Calculated properties

| Crystal | System | Theory | Remark | Result |
|---|---|---|---|---|
| interstitial H near the interface of amorphous La2O3 on amorphous SiO2 | 3.5 Å into the amorphous SiO2 from interface 2, bonded to 1 O at charge +1, bonded to 1 Si at charge -1 | HISS | one site in one model; a metastable level in HSE06; its depth differs with its charge; the same calculation in HSE06 missed its lab check | transition level above valence band of amorphous La2O3 (0/-1) 2.23 eV |
| hydrogen interstitial near the heterointerface of an amorphous La2O3 film on amorphous HfO2 | 3.8 Å into the amorphous HfO2 from interface 1, bonded to 1 O at charge +1, bonded to 2 Hf + 2 La at charge -1 | TASK | one site in one model; its depth differs with its charge; the same calculation in HSE06 missed its lab check | transition level above valence band of amorphous La2O3 (+1/-1) 2.46 eV |